DFT results

Within r2SCAN+rVV10, rhenium-site ruthenium in ReSTe (space group No. 119) (1 out of 8) is found to have a substitutional energy of 0.62 eV.
Within PBEsol, sulfur-site carbon in TiS (space group No. 187) (1 out of 27) is found to have a substitutional energy of 3.28 eV.
Mo substituting for Ta in Sr2ScTaO6 (space group C2/m) (1 in 4) was studied in r2SCAN+rVV10, where its substitutional energy equals 4.06 eV.
Tantalum-site hafnium (next to 4 Ta and 4 W) in Ta4W3 (space group No. 166) (1 out of 16) was studied in PBEsol, where its substitutional energy equals 0.59 eV.
Silicon-site indium in Cu2SiSSe2 (space group No. 36) (1 out of 6) was studied in SOGGA11, where its substitutional energy equals -0.01 eV.
Zirconium-site hafnium in CrB-type ZrAl (space group No. 63) (1 out of 12) was studied in HSE06, where its substitutional energy equals 0.18 eV.
Within r2SCAN+rVV10, iridium-site gold in Ca4Ir (space group No. 221) (1 out of 8) (remark: doubtful: it includes the strain energy of another functional's geometry) is found to have a substitutional energy of -1.03 eV.
Within HSE06, zinc-site aluminum in Ca3Ni2Zn2Sb4 (space group No. 164) (1 out of 6) is found to have a substitutional energy of -0.39 eV.
Ag substituting for Fe (site 2 of 2) in FeSi2 (space group Cmce) (1 in 8) was studied in PET-OMat-S (machine-learned potential), where its substitutional energy equals 3.63 eV.
Within MACE-MPA-0 (machine-learned potential), indium-site silicon in 2H-InAs (1 out of 18) is found to have a substitutional energy of 1.09 eV.
Within r2SCAN, zinc-site gallium in Ba2ZnAs2 (space group No. 15) (1 out of 6) (remark: doubtful: it includes the strain energy of another functional's geometry) is found to have a substitutional energy of 0.69 eV.
Within r2SCAN+SOC, cadmium-site indium (next to 2 S and 2 Se) in Cd5ZnS4Se2 (space group No. 25) (1 out of 20) (remark: doubtful: it includes the strain energy of another functional's geometry) is found to have a substitutional energy of 0.95 eV.
Titanium-site platinum (site 1 of 2) in BaTiO3 (space group No. 20) (1 out of 6) was studied in HSE06 (remark: doubtful: it includes the strain energy of another functional's geometry), where its substitutional energy equals 8.36 eV.
Within N12, zirconium-site scandium (site 1 of 2) in MgZr6Sn (space group No. 187) (1 out of 18) (remark: doubtful: it includes the strain energy of another functional's geometry) is found to have a substitutional energy of 0.13 eV.
Within vdW-DF-cx, Au substituting for Cu in chalcostibite CuSbS2 (space group Pnma) (1 in 8) (remark: doubtful: it includes the strain energy of another functional's geometry) is found to have a substitutional energy of 1.03 eV.
Within r2SCAN+D3(BJ)-ATM, mercury-site zinc in cubic HgF2 (1 out of 16) is found to have a substitutional energy of -2.40 eV.
Within r2SCAN+rVV10, germanium-site aluminum (site 6 of 8) in SnGe8Si3 (space group No. 1) (1 out of 16) is found to have a substitutional energy of 0.45 eV.
Within HSE06, copper-site tellurium in Ca2CuO3 (space group No. 71) (1 out of 5) (remark: doubtful: it includes the strain energy of another functional's geometry) is found to have a substitutional energy of 1.16 eV.
Within rVV10, lanthanum-site lutetium in m-LaNbO4 (1 out of 4) (remark: doubtful: it includes the strain energy of another functional's geometry) is found to have a substitutional energy of 0.42 eV.
Within PBEsol+D3(BJ), indium-site germanium (next to 3 As and 1 P) in In2Ga3P2As3 (space group No. 8) (1 out of 6) (remark: doubtful: it includes the strain energy of another functional's geometry) is found to have a substitutional energy of 0.76 eV.
Within rVV10, titanium-site indium (site 2 of 2) in ZnPbTi4N2 (space group No. 187) (1 out of 16) is found to have a substitutional energy of 3.88 eV.
Within HSE06+D3(BJ), tantalum-site calcium (13-fold site) in Ta2Se (space group No. 129) (1 out of 16) (remark: doubtful: it includes the strain energy of another functional's geometry) is found to have a substitutional energy of -0.46 eV.
P substituting for Bi in SrPd2Bi (space group R-3m) (1 in 8) was studied in WC (remark: doubtful: it includes the strain energy of another functional's geometry), where its substitutional energy equals -0.27 eV.
Calcium-site indium in CaRuO3 (space group No. 182) (1 out of 6) was studied in r2SCAN, where its substitutional energy equals 3.59 eV.